Calculated properties

* AlCpCl2 adsorbed on Al-terminated Ni2Al3(10-11): optB88-vdW//rev-vdW-DF2 (remark: the same calculation in rev-vdW-DF2 missed its lab check) binding energy to the surface (negative if bound) -2.59 eV, formation energy ΔE_f with respect to solid aluminum and gaseous CH4, HCl and H2 0.83 eV
* SiH2Cl2 adsorbed on Ni/Si-terminated NiSi(111) precovered with 1.3 iPr-amd per nm², 1.54 nm² cell, iPr-amd: N,N'-diisopropylacetamidinate: optB88-vdW//rev-vdW-DF2 (remark: the same calculation in rev-vdW-DF2 missed its lab check on clean surfaces) binding energy to the surface (negative if bound) -0.68 eV
* BCl3 on Rh(100): RPBE//rev-vdW-DF2 (remark: the same calculation in rev-vdW-DF2 missed its lab check) binding energy to the surface (negative if bound) -0.27 eV, formation energy referenced to gas-phase HCl, BH3 and H2 -2.40 eV
* Ru(EtCp)2 adsorbed on bare GaN(10-10), molecularly adsorbed at 0.55 per nm²: RPBE-D3//r2SCAN+rVV10 (remark: not checked against measurements; partly dissociated, with a bond stretched by over 18%) ΔE_ads (negative means binding) -1.85 eV
* ZrCp(NMe2)3 adsorbed on bare rutile SnO2(110), molecularly adsorbed at 0.78 per nm²: r2SCAN+rVV10 (remark: not checked against measurements; partly dissociated, with a bond stretched by over 18%; depends on the slab's thickness) ΔE_ads (negative means binding) -3.33 eV
* NH2 adsorbed on α-cristobalite SiO2(101) with 4.9 Cl per nm², molecularly adsorbed at 0.61 per nm²: ωB97M-V//r2SCAN+rVV10 (remark: not checked against measurements; at best metastable, as a reacted form is lower in r2SCAN+rVV10) ΔE_ads (negative means binding) -0.19 eV
* SiHCl3 adsorbed on Si-terminated IrSi(011) (axes b < a < c) precovered with 7.6 Cl per nm², 1.57 nm² surface supercell: r2SCAN+rVV10//rev-vdW-DF2 (remark: the same calculation in rev-vdW-DF2 missed its lab check on clean surfaces) binding energy to the surface (negative if bound) -0.32 eV, change in adsorbate binding energy from the clean surface (positive = weakened, negative = strengthened) 0.22 eV
* Ru(EtCp)2 adsorbed on Al-terminated RuAl(100) precovered with 6.2 CH3 per nm², 1.61 nm² surface supercell: optB88-vdW//rev-vdW-DF2 (remark: the same calculation in rev-vdW-DF2 missed its lab check on clean surfaces) binding energy to the surface (negative if bound) -1.01 eV
* SiH3I adsorbed on Sc/Si-terminated ScSi(010) (axes c < a < b): optB88-vdW//rev-vdW-DF2 (remark: the same calculation in rev-vdW-DF2 missed its lab check; a pose with a barely broken bond is lower; some starts fell apart, so it may be short-lived) binding energy to the surface (negative if bound) -1.91 eV, formation energy referenced to gas-phase SiH4, HI and H2 -2.58 eV
* RuCl4 adsorbed on H-precovered Ru(0001) with 11.8 H atoms per nm², 1.02 nm² surface supercell: optB88-vdW//rev-vdW-DF2 (remark: the same calculation in rev-vdW-DF2 missed its lab check on clean surfaces) binding energy to the surface (negative if bound) -3.91 eV
* CoH(PF3)4 adsorbed on the mixed cobalt/silicon-terminated (100) face of CoSi already covered with 2.6 N(CH3)2 species per square nanometer, 1.56 nm² surface supercell: RPBE//rev-vdW-DF2 (remark: the same calculation in rev-vdW-DF2 missed its lab check on clean surfaces; it may split as it lands) binding energy to the surface (negative if bound) 0.30 eV, change in adsorbate binding energy from the clean surface (positive = weakened, negative = strengthened) -0.28 eV
* WF6 adsorbed on hydroxylated MgO(111), with 13.1 bridging OH per nm², molecularly adsorbed at 1.09 per nm²: r2SCAN+rVV10 (remark: not checked against measurements; at best metastable, as a reacted form is lower in r2SCAN+rVV10; a bond of the surface opens) ΔE_ads (negative means binding) -1.89 eV
* ZnEt2 adsorbed on β-Si3N4(0001) with 6.0 Si-H and 6.0 NH per nm², molecularly adsorbed at 0.67 per nm²: r2SCAN+rVV10 (remark: not checked against measurements) ΔE_ads (negative means binding) -0.64 eV
* MoF6 adsorbed on hydroxylated bixbyite In2O3(111), with 3.4 bridging OH per nm², coverage 0.56 per nm², intact: r2SCAN+rVV10 (remark: not checked against measurements; at best metastable, as a reacted form is lower in r2SCAN+rVV10; a bond of the surface opens) ΔE_ads (negative means binding) -2.20 eV
* Mo(N(CH3)2)4 coadsorbed with 10.8 H per nm² on Mo(321), 1.67 nm² surface supercell: r2SCAN+rVV10//rev-vdW-DF2 (remark: the same calculation in rev-vdW-DF2 missed its lab check on clean surfaces) binding energy to the surface (negative if bound) -3.31 eV
* CO adsorbate on an InP(100)-(2×2) slab ending in P dimers that each hold one H atom, molecularly adsorbed at 0.72 per nm²: RPBE-D3//r2SCAN+rVV10 (remark: not checked against measurements; at best metastable, as a reacted form is lower in r2SCAN+rVV10; a bond of the surface opens) ΔE_ads (negative means binding) -0.15 eV
* Si2H6 on the bare Y2O3(111) surface, bixbyite structure, molecularly adsorbed at 0.52 per nm²: r2SCAN+rVV10 (remark: not checked against measurements; at best metastable, as a reacted form is lower in r2SCAN+rVV10) ΔE_ads (negative means binding) -1.43 eV
* adsorbed I on Si-precovered (15.3 nm⁻²) Ni-terminated δ-Ni2Si(100) (cell axes ordered b < a < c), 1.05 nm² surface supercell: RPBE//rev-vdW-DF2 (remark: the same calculation in rev-vdW-DF2 missed its lab check on clean surfaces) binding energy to the surface (negative if bound) -1.99 eV, change in adsorbate binding energy from the clean surface (positive = weakened, negative = strengthened) 0.55 eV
* SiH2Cl2 adsorbed on hydroxylated α-Al2O3(0001), with 5.1 terminal OH and 5.1 bridging OH per nm², molecularly adsorbed at 0.73 per nm²: RPBE-D3//r2SCAN+rVV10 (remark: not checked against measurements; at best metastable, as a reacted form is lower in r2SCAN+rVV10) ΔE_ads (negative means binding) -0.36 eV
* atomic N adsorbed on bare Si(111), with adatoms and rest atoms (2×2), coverage of 0.65 nm⁻²: rev-vdW-DF2//r2SCAN+rVV10 (remark: the same calculation in r2SCAN+rVV10 missed its lab check) ΔE_ads (negative means binding) -5.30 eV, adsorption energy with respect to 1/2 N2(g) -0.14 eV
* AlH3(N(CH3)3) adsorbed on Al/Rh-terminated RhAl(110) precovered with 15.8 Al per nm², 1.01 nm² surface supercell: RPBE//rev-vdW-DF2 (remark: the same calculation in rev-vdW-DF2 missed its lab check on clean surfaces; the surface itself rearranges; an adsorbed state may be short-lived) binding energy to the surface (negative if bound) -0.48 eV
* Al(N(CH3)2)3 adsorbed on Al/Ni-terminated NiAl(110) precovered with 21.9 Ni per nm², 1.64 nm² surface supercell: optB88-vdW//rev-vdW-DF2 (remark: the same calculation in rev-vdW-DF2 missed its lab check on clean surfaces; the program warned about an electronic state) binding energy to the surface (negative if bound) -3.68 eV, change in adsorbate binding energy from the clean surface (positive = weakened, negative = strengthened) -0.99 eV
* hexafluorobutadiene adsorbed on bare In0.5Ga0.5As(110), molecularly adsorbed at 0.69 per nm²: rev-vdW-DF2//r2SCAN+rVV10 (remark: the same calculation in r2SCAN+rVV10 missed its lab check; the alloy is an ordered stand-in) ΔE_ads (negative means binding) -0.96 eV
* Si2Cl6 adsorbed on Si-terminated C54-TiSi2(111) precovered with 3.3 (Cp) per nm², 1.82 nm² cell: optB88-vdW//rev-vdW-DF2 (remark: the same calculation in rev-vdW-DF2 missed its lab check on clean surfaces) binding energy to the surface (negative if bound) -0.81 eV
* SiH3CH3(ads) on TaSi2(10-12) (Si-term., 7.9 CH3/nm² preadsorbed), 1.53 nm² surface supercell: rev-vdW-DF2 (remark: this method missed its lab check on clean surfaces; the surface itself rearranges; the layer rearranges into a lower form than its reference; an adsorbed state may be short-lived) binding energy to the surface (negative if bound) -0.11 eV
* AlEt3 adsorbed on chlorinated monoclinic HfO2(-111), with 2.3 terminal Cl and 6.9 bridging Cl per nm², coverage 0.76 per nm², intact: HSE06-D3//r2SCAN+rVV10 (remark: not checked against measurements; counts from the monomer, though the vapour can be largely dimers) ΔE_ads (negative means binding) -0.98 eV
* ethanethiol adsorbed on clean Re(0001), molecularly adsorbed at 0.95 per nm²: vdW-DF2 (remark: the same calculation in r2SCAN+rVV10 missed its lab check; at best metastable, as a reacted form is lower in r2SCAN+rVV10) ΔE_ads (negative means binding) -0.81 eV
* SiH3(NMe2) adsorbed on bare 4H-SiC(11-20), molecularly adsorbed at 0.93 per nm²: r2SCAN+rVV10 (remark: this method missed its lab check; at best metastable, as a reacted form is lower in r2SCAN+rVV10) ΔE_ads (negative means binding) -1.76 eV
* BH2OC(CH3)(CHC(CH3)(O)) adsorbed on the Ir(100) surface: optB88-vdW//rev-vdW-DF2 (remark: the same calculation in rev-vdW-DF2 missed its lab check; a bond is so stretched that an adsorbate may be little more than its pieces; a lower, chelated state may have been missed; some starts fell apart, so it may be short-lived) binding energy to the surface (negative if bound) -2.16 eV, formation energy referenced to gas-phase BH3, H2O, CH4 and H2 1.31 eV
* SiH2I2 adsorbed on the Si-terminated Mo3Si(110) surface pre-covered by 7.4 Br nm⁻², 1.35 nm² surface supercell: optB88-vdW//rev-vdW-DF2 (remark: the same calculation in rev-vdW-DF2 missed its lab check on clean surfaces) binding energy to the surface (negative if bound) -0.54 eV
* Cl adatom on Cl-precovered (8.7 per nm²), Si-terminated NiSi2(111), 1.15 nm² surface supercell: rev-vdW-DF2 (remark: this method missed its lab check on clean surfaces; the surface itself rearranges; the layer rearranges into a higher form than its reference, and a lower one may exist) binding energy to the surface (negative if bound) -2.30 eV, change in adsorbate binding energy from the clean surface (positive = weakened, negative = strengthened) 1.27 eV
* O2 on clean TaC(100), molecularly adsorbed at 0.78 per nm²: r2SCAN+rVV10 (remark: this method missed its lab check; at best metastable, as a reacted form is lower in r2SCAN+rVV10) ΔE_ads (negative means binding) -2.97 eV